Simulation summary

HSE06-D3(BJ)//r2SCAN+rVV10 run on (2×1) phase of Br-covered Si(001), neutral N atom on Si's site, 2.36 nm² surface cell (remark: r2SCAN+rVV10 missed its lab check; includes a rearrangement of the surface; other bonds change too; the dopant has lost some of that site's bonds) finished: E_seg, 9th → 1st (outermost) layer (negative if favorable) = -0.68 eV
RPBE//r2SCAN+rVV10 run on H/Si(001)-(2×1) with ε∥ = −1.5%, neutral Pb atom on Si's site, 2.29 nm² surface cell (remark: r2SCAN+rVV10 missed its lab check) finished: E_seg, 9th → 1st (outermost) layer (negative if favorable) = -0.26 eV, second-layer (first subsurface layer) segregation energy, referenced to the ninth layer, negative if favourable = -0.27 eV, segregation energy from the ninth to the third atomic layer (between the dimer rows), negative if favourable = -0.29 eV, third-layer segregation energy under a dimer row, referenced to the ninth layer, negative if favourable = 0.02 eV, ΔE_seg (L9 → L4, trough site between dimer rows), <0 favourable = -0.25 eV, E_seg(9→4), site below a dimer row, negative = favourable = 0.17 eV